Computed values

HfVS2Te2 (space group P-3m1), on the lattice of HfSnS2Te2 by PBEsol+DMFT => calculated VBM–CBM gap 0.00 eV
orthorhombic SnSi₉ (space group Imm2) by HSE => calculated VBM–CBM gap 0.71 eV
monoclinic VTiHf₂N₂ (space group Pm) by HSE => calculated VBM–CBM gap 0.00 eV
monoclinic KHF (space group C2/m) by HSE => calculated VBM–CBM gap 8.13 eV
Ti2PdNi3Al2 (space group P-4m2) by r²SCAN-L => calculated VBM–CBM gap 0.00 eV
orthorhombic Al₅Zn₃ (space group Cmmm) by HSE => calculated VBM–CBM gap 0.00 eV
orthorhombic AlGa₂InSb₄ (space group Amm2), -2% isotropic strain within the (100) plane by B3LYP => calculated VBM–CBM gap 1.12 eV
ZrMnCoGe (space group F-43m), +1.5% biaxial strain in the (001) plane by HSE => calculated VBM–CBM gap 1.08 eV
rhombohedral InPt (space group R3̄m) by GGA-PBEsol => calculated VBM–CBM gap 0.00 eV
LiAlF4 (space group Cmmm) by HSE => calculated VBM–CBM gap 10.15 eV
tetragonal Mg₄Ag₃RbSb₄ (space group I4mm) by DFT-LDA => calculated VBM–CBM gap 0.00 eV
trigonal Pt₂TiSe₄Te₂ (space group P3̄m1), under uniaxial strain of +2% in the [112̄0] direction, other dimensions fixed by HSE06+D3(BJ) => calculated VBM–CBM gap 0.00 eV